First-principles data

With MS-B86bl, we obtain for tetragonal Hf₅Pt₃ in P4̄m2 (remark: doubtful: it includes the strain energy of another functional's geometry) an E_form of -0.79 eV/atom.
With WC, we obtain for Rb2GeBr4 in I4/mmm an E_form of -1.53 eV/atom.
Calculations on tetragonal RhCo₃Ag₃Pt in P4̄m2 with PBEsol yield an E_form of 0.29 eV/atom.
Calculations on tetragonal WAu₄ in I4/mmm with HSE06 yield an E_form of 0.24 eV/atom.
Calculations on cubic WCo₃ in Pm3̄n (moments aligned ferromagnetically) with HSE06 (remark: doubtful: it includes the strain energy of another functional's geometry) yield an E_form of 0.34 eV/atom.
With r2SCAN, we obtain for tetragonal MgLiP in P4/nmm an E_form of -0.79 eV/atom.
With PBEsol, we obtain for gamma-dicalcium silicate an E_form of -3.17 eV/atom. As measured, Ca2SiO4 (Pnma) has a formation enthalpy of -2318 kJ/mol (γ (calcium olivine), 298 K).
With r2SCAN, we obtain for hexagonal In₅C₃N in P6₃mc an E_form of 0.65 eV/atom.